## BaSiN2 [#64], 300 K
DFT (r2SCAN) results
median MFP of heat-carrying phonons: 31 nm
median speed of heat-carrying phonons: 2.8 km s⁻¹
median relaxation time of heat-carrying phonons: 12 ps

## C10H18CaO5 [P-1], electrons
r2SCAN + spin-orbit coupling results
remark: The electrons are so heavy that they may hop rather than move in bands, which the calculation assumes
thermopower at 600 K for a doping level of 1e+18 cm⁻³: -752 μV/K
thermopower at 600 K for a doping level of 1e+19 cm⁻³: -554 μV/K
thermopower at 600 K for a doping level of 1e+20 cm⁻³: -355 μV/K
thermopower at 600 K for a doping level of 1e+21 cm⁻³: -151 μV/K

## MgAu2F8 [#14]
DFT (r2SCAN) results
maximum polar-mode LO frequency ω_LO: 660 cm-1

## La2Rh2Au [#65]
DFT (r2SCAN) results
intrinsic resistivity at 300 K: 50.0 μΩ cm

## BiGa2S4 [#126], 600 K
DFT (r2SCAN) results
median heat-carrier speed in the most thermally conductive direction: 2.4 km s⁻¹
median phonon scattering time for heat-carrying modes in the direction of best heat conduction: 8.4 ps

## La2S3 [Pnma], holes
r2SCAN + spin-orbit coupling results
remark: The undoped crystal's own electrons and holes change the coefficient by 10 μV/K or more up to 10¹⁸ per cm³ at 900 K, and the second set's often at heavier doping and lower temperature too. Those values hang on the gap, and on giving electrons and holes the same relaxation time. r2SCAN usually makes a gap too narrow. HSE06 gives these bands a gap of 1.68 eV
thermopower at 900 K for a doping level of 1e+18 cm⁻³: 748 μV/K
thermopower at 900 K for a doping level of 1e+19 cm⁻³: 564 μV/K
thermopower at 900 K for a doping level of 1e+20 cm⁻³: 367 μV/K
thermopower at 900 K for a doping level of 1e+21 cm⁻³: 174 μV/K

## C6H6NO6PZn [P21/m]
r2SCAN and r2SCAN+rVV10 results
remark: has imaginary modes
electronic dielectric constant: 2.80
refractive index: 1.67
birefringence δ: 0.293
sub-bandgap reflectance: 0.063
electronic polarizability α_e: 18.9 Å³ per formula unit
maximum polar-mode LO frequency ω_LO: 3566 cm-1

## SmCrTeO6 [P-31c], at 300 K
r2SCAN+U results
κ_ph ∥ a: 9.6 W/m·K
κ_lat (b axis): 9.6 W/m·K
lattice thermal conductivity κ_l in the c direction: 8.0 W/m·K

## Cs2CdFe(CN)6 [Fm-3m]
DFT (r2SCAN) results
remark: has imaginary modes
electronic dielectric constant: 2.81
refractive index: 1.68
birefringence δ: 0.000
sub-bandgap reflectance: 0.064
electronic polarizability α_e: 27.6 Å³ per formula unit
maximum polar-mode LO frequency ω_LO: 2142 cm-1

## MgSe [R3m]
r2SCAN+rVV10 results
vibrational free energy at 50 K: 35 meV per atom
vibrational free energy at 100 K: 31 meV per atom
vibrational free energy at 200 K: 13 meV per atom
vibrational free energy at 298 K: -16 meV per atom
vibrational free energy at 600 K: -146 meV per atom
vibrational free energy at 1000 K: -378 meV per atom

## cubic BaCl2 [Fm-3m]
r2SCAN+rVV10 results
Ba RMS displacement per axis at 298 K: 0.119 angstrom
Cl RMS displacement per axis at 298 K: 0.130 angstrom

## CuGeAsS [#160], free carriers (electrons)
HSE06 + spin-orbit coupling results
thermopower at 600 K for a doping level of 1e+18 cm⁻³: -356 μV/K
thermopower at 600 K for a doping level of 1e+19 cm⁻³: -249 μV/K
thermopower at 600 K for a doping level of 1e+20 cm⁻³: -147 μV/K